Calculated properties

## α-yttrium fluorosulfide (P4/nmm, tetragonal), calculated at 600 K
DFT-r2SCAN results
phonon frequency below which 50% of the heat is carried: 90 1/cm
phonon frequency below which 90% of the heat is carried: 245 1/cm

## Gd2RuO6 (C2/c)
r²SCAN and HSE06 results
maximum polar-mode LO frequency ωLO: 817 1/cm